Computed values

| Formula | Space group | Theory | Shear modulus [GPa] | Young's modulus [GPa] |
|---|---|---|---|---|
| orthorhombic red lead | Pbam | r2SCAN+rVV10 | 14 | 37 |
| cubic Zr-Ta-Mn compound ZrTa3Mn4 | Im-3m | r²SCAN | 108 | 279 |
| monoclinic BNO4 | P21/c | r2SCAN+rVV10 | 7 | 19 |
| Hf3CdB4 | P3m1 | r²SCAN | 115.8 | 283 |
| hexagonal titanium tantalum boride (TiTaB4) | P6/mmm | r²SCAN | 250.8 | 583 |
| Hf3CN | R3m | r²SCAN | 108 | 274 |
| LuScMn2Si2 | P21/c | r²SCAN | 71 | 169 |
| cubic V-Co compound VCo3 | Pm-3m | r²SCAN | 114 | 293 |
| orthorhombic Nb-V-In-Sn compound Nb2V4InSn | Amm2 | r²SCAN | 75 | 189 |
| monoclinic Ag2In2Te3S | C2 | r2SCAN+rVV10 | 14 | 37 |
| monoclinic lithium manganese gallium telluride (Li2Mn2GaTe5) | C2 | r²SCAN | 6 | 17 |
| monoclinic gallium ferrite | Cm | r2SCAN+U | 71 | 186 |
| trigonal Fe-Co-Sn compound Fe2Co3Sn | P-3m1 | r²SCAN | 95 | 243 |
| orthorhombic manganese cobalt arsenide (MnCo2As) | Cmcm | r²SCAN | 50 | 132 |
| monoclinic hafnium palladium phosphide (Hf3Pd4P4) | Pm | r²SCAN | 68 | 177 |
| hexagonal Sc-Ni compound ScNi5 | P63mc | r²SCAN | 73 | 192 |